compound; case; method; remark; result
missing oxygen atom in amorphous In-Ga-Zn oxide with In, Ga and Zn in the atomic ratio 5:1:3; 21 potential electron traps sampled, Fermi level at the conduction band bottom; DD-PBE0; "a learned potential made the glass; not checked against measurements"; "percentage of sites whose stable charge state is +2 57 %; percentage of sites whose stable charge state is 0 43 %"
O vacancy in amorphous In–Sc–O with a cation ratio In:Sc of 5:1; 10 potential electron traps sampled, Fermi level at the conduction band bottom; r2SCAN; "a learned potential made the glass; not checked against measurements"; percentage of sites whose stable charge state is +2 100 %